We ran r2SCAN molecular dynamics on one impact of a neutral 50 eV Kr atom on clean monoclinic HfO₂(1̄11) surface (normal incidence, impact parameters 0.80 Å to O (1.2 Å deep) and 1.59 Å to Hf (1.2 Å deep), slab at 0 K, depth measured from the topmost host atom, positive inward) (remark: one trajectory, not a mean) and found that its E_kin of the slab at 1.2 fs is 0.00 eV, its E_kin of the slab at 7.3 fs is 0.00 eV, its E_kin of the slab at 13.3 fs is 0.00 eV, its E_kin of the slab at 19.4 fs is 0.03 eV, its E_kin of the slab at 25.7 fs is 0.85 eV and its E_kin of the slab at 33 fs is 7.64 eV. When one impact of a neutral 15 eV Ar atom on initially clean buckled-dimer Si(100)-p(2×2) with 10.2 Cl atoms added per nm² (incident along the surface normal, aim point 0.1 Å from the topmost Si, trajectory 1.85 Å from Cl (1.0 Å above the top) and 0.10 Å from a top Si, T = 0 K, depth measured down from the topmost host atom (negative above)) is calculated with r2SCAN molecular dynamics (remark: one trajectory, not a mean), the E_kin of the slab at 70.7 fs is 5.32 eV, the E_kin of the slab at 94.7 fs is 4.99 eV, the E_kin of the slab at 118.7 fs is 5.92 eV, the E_kin of the slab at 160.7 fs is 4.80 eV and the E_kin of the slab at 496.7 fs is 2.92 eV.